Task: estimate the ωB97M-V//ωB97X-D3(BJ) result for the gas-phase dissociation SiMe2(CF3)⁻ → SiMe2 + CF3⁻ (remark: not checked against measurements).
Answer: dissociation energy at 0 K 2.61 eV

Task: estimate the ωB97M-V//r2SCAN+rVV10 result for the reaction Si-H* + SiH3Cl → Si-SiH2Cl* + H2 on H-passivated Si(100)-2×1 with each dimer atom bonded to one H (slab cell with a surface area of 1.18 nm²) (remark: r2SCAN+rVV10 missed its lab check on barriers).
Answer: Ea from the adsorbed state 2.41 eV and transition-state energy relative to the separated reactants 2.07 eV

Q: What does harmonic transition-state theory on RPBE//rev-vdW-DF2 give for bond cleavage in COOH* yielding CO₂* and H* on the Mo/N-terminated (001) facet of β-phase Mo₂N?
A: The log10 kf(200 °C) in s⁻¹ is 3.8, the log10 kf(300 °C) in s⁻¹ is 5.3, the log10 kf(400 °C) in s⁻¹ is 6.4 and the log10 kb (s⁻¹ per site, unit coverages) at 300 °C is -2.2.

Task: estimate the a collision-limit estimate on ωB97M(2)//PBE0-D3(BJ) result for the gas-phase reaction GeMe3(CF3) → GeMe2(CF3) + Me (remark: not checked against measurements).
Answer: upper bound on log10(k∞/s⁻¹) at 200 °C -19.5, upper bound on log10(k∞/s⁻¹) at 300 °C -12.8 and upper bound on log10(k∞/s⁻¹) at 400 °C -8.1

Q: What does PBE0-D3(BJ)/SMD//B3LYP-D4 with 12 explicit outer waters give for the formation of [Bi(C₂H₃N₃)(OH)(H₂O)₆]²⁺ from [Bi(H₂O)₈]³⁺ and C₂H₂N₃⁻ in aqueous solution with release of H₂O (ligand, in any protonation state: 1,2,4-triazole) (remark: the same calculation in ωB97M-V/SMD missed its lab check; the method's mean absolute error on like measurements is 2.2 log units)?
A: The base-10 logarithm of the binding constant K at 25 °C is 9.9.

Q: What does ωB97M-V/SMD//B3LYP-D4 give for the aqueous cleavage of the B-O bond of B(OH)2-OSi(OH)3 (a cluster model of borosilicate glass) by water (helped by H2PO4⁻) (microsolvated by 3 extra waters, 1 mol/L etchant, associative route) (remark: this method missed its lab check)?
A: The relative Gibbs energy of the post-reaction complex (25 °C, separated reactants as zero) is 0.0 kJ/mol.

Task: estimate the r2SCAN+rVV10 on rescaled r2SCAN geometries result for the O–vacancy complex in Pd [Fm-3m] (O neighboring 3 Pd, incl. vacancy formation, μ_O from H₂O with H₂ as product) (remark: not checked against measurements; run without spin, though r2SCAN would give the crystal moments).
Answer: solution energy E_sol excluding zero-point energy 3.48 eV and zero-point-corrected dissolution energy (zero-point term from r²SCAN) 3.25 eV

Task: estimate the ωB97M-V/SMD//B3LYP-D4 result for the aqueous cleavage of the Ga-N bond of Ga(OH)2(H2O)-NHGa(OH)2(H2O) (a cluster model of GaN) by NH2OH (by its O) (1 M etchant, 3 more waters treated explicitly, bond from the metal to the incoming group forms first) (remark: this method missed its lab check; the metal has fewer neighbors than in many solids, so may react far more easily than its film; the metal may hold too few waters; ωB97M-V's barriers on metals are below measured ones; forms with a further bridge, which can be much lower, were left out).
Answer: effective activation Gibbs energy at 25 °C (maximum rise above the lowest preceding minimum, reactants included) 57.7 kJ/mol and log10 of the pseudo-first-order Eyring rate constant per bond in s⁻¹ at 25 °C and 1 mol/L etchant 2.7

Q: What does PBE0-D3(BJ) on r2SCAN+rVV10 geometries give for one N2 molecule in amorphous-phase Ta₂O₅ (bottleneck geometry for a single cell: centre to nearest atom of the empty glass 1.86 Å, ring composition 5 Ta and 5 O, shortest guest–glass separation N···O 2.59 Å) (remark: not checked against measurements; a learned potential made the glass)?
A: The percolation barrier for permeation through the glass, measured from the free gas is 1.47 eV and the diffusion barrier (highest point on the lowest-barrier path through the glass, relative to the lowest-energy site) is 1.46 eV.

Q: What does r2SCAN+rVV10 on rev-vdW-DF2 geometries give for an ordered monolayer of the amine C12H27N (R-NH2 → RNH2*, R = dodecyl) on bare (110)-oriented molybdenum surface (remark: this kind of calculation missed its lab check)?
A: The packing density with the lowest energy per molecule among 3.58, 4.09 and 4.77 is 3.58 molecules/nm².

Q: What does PBE0-D3(BJ)//ωB97X-D3(BJ) give for gaseous NHCl⁺ (triplet, cation of: chlorohydridonitrogen) (remark: the singlet is spin-contaminated, so the true gap may differ much; a ground state's spin is unsure)?
A: The electronic energy difference (singlet minus triplet) is 0.12 eV.

Q: What does HSE06 (relaxed in HSE06) give for O at an interstitial site in amorphous In-Ga-Zn oxide (In:Ga:Zn = 5:1:6 at. ratio) (peroxide dumbbell when relaxed at charge 0, O–Zn 2.04 Å and O–In 2.22 Å at one end, O–In 2.36/2.44/2.47 Å at the other) (remark: a learned potential made the glass; not checked against measurements, and a related check on crystals missed; the RPA puts such levels lower in energy; one site in one model; includes a lasting rearrangement of the glass)?
A: The transition level (0/2−) below Ec is 0.80 eV.

Q: What does rev-vdW-DF2 give for the reaction SiFI* → SiI* + F* on Si-terminated NbSi2(10-12) (remark: not checked against measurements; a pose with a barely broken bond is lower)?
A: The energy of reaction with all species adsorbed separately is -0.40 eV.

Q: What does r²SCAN give for t-ZrO₂:La (P42/nmc) with 6.25% La on the cation sublattice and 1.56% charge-compensating V_O on the O sublattice (in-plane lattice fixed to the polar phase's (001) plane at 0% biaxial strain, most stable orientation of this phase, one Zr₃₀La₂O₆₃ special quasirandom structure) (remark: the same calculation in r2SCAN+rVV10 missed its lab check; functionals disagree widely)?
A: The mean static dielectric constant at fixed strain is 79.5, the zero-frequency out-of-plane permittivity, strain-clamped, with in-plane fourfold axis is 95.6, the lowest principal static κ at fixed strain is 20.1, the intermediate principal static dielectric constant (strain-clamped) is 73.9 and the ε_max^S (static, largest principal value) is 144.6.

Q: What does r²SCAN give for the point defect Asᵢ in c-BN (remark: the spin is unsure; a lower state may be missing; the guest may have taken a host atom's site)?
A: The number of unpaired electrons (q = +3) is 0.0, the number of unpaired electrons (q = +1) is 0.0, the number of unpaired electrons (q = 0) is 1, the number of unpaired electrons (q = -1) is 0.0 and the As local moment for q = 0 (PAW sphere) is 0.02 Bohr magnetons.

Task: estimate the transition-state theory on rev-vdW-DF2//r2SCAN+rVV10 result for MoCl5 adsorbed on a full inhibitor layer of 3-hexyne (bound by hexyne → C6H9* + ½ H2; 3.4 per nm²), less one molecule per cell, on Co (0001), bare (lateral cell area 1.47 nm², under 10 Pa of gas) (remark: not checked against measurements; with estimated vibrations).
Answer: lg θeq for molecular adsorption at 400 °C, with no reactions considered 0.0